First-principles data

## As2Se3 in C2/m, No. 12, As-site Nb, 4i Wyckoff site, 6 Se neighbours, mean distance 2.68 Å
HSE06 results
distance from the Nb atom to its nearest neighbour, Se (charge -1): 2.44 Å
displacement of the Nb atom from the lattice site (charge -1): 0.24 Å
distance from the Nb atom to its nearest neighbour, As (charge -2): 2.57 Å
displacement of the Nb atom from the lattice site (charge -2): 0.64 Å